First-principles data

| crystal | symmetry | method | mean atomic volume [Å³/atom] |
|---|---|---|---|
| SnZnNd | P63/mmc | r²SCAN | 24.8 |